We ran PBEsol on a Mn_Ni center in nickel (1 out of 27) and found that its average DOS within approximately ±0.4 eV of the Fermi level is 1.456 states/eV per atom, its spin polarization P close to the Fermi level is -55.59 %, its total spin moment ms of the cell is 19.12 Bohr magnetons and its maximum local spin moment is 3.002 Bohr magnetons.
When an ultrathin sheet of tin mercury sulfide SnHgS2 [R3m] (number of layers: 1) is calculated with rSCAN (remark: doubtful), the E_vac − EF is 6.0 eV.